Computed values

1. Ga5Al7 (C2/m, #12), neutral aluminum vacancy defect (Vac_Al) (next to 8 Al and 4 Ga), 36-site supercell: HSE06 density of states within about 0.4 eV of the Fermi level 0.331 states/eV per atom
2. BaAuSbTe3 (P21/m), (010) surface, 11.1 Å film: GGA-PBEsol electron affinity 3.64 eV
3. Pd7ZnAs2Te2 (I4/mmm, #139), bismuth-on-arsenic substitution (Bi_As), 1 in every 4 substituted: r2SCAN+rVV10+SOC density of states within about 0.4 eV of the Fermi level 0.406 states/eV per atom
4. MgAg2Sn (P4/mmm, #123), neutral carbon interstitial defect (C_i), 32-site supercell: r2SCAN+SOC density of states within about 0.4 eV of the Fermi level 0.297 states/eV per atom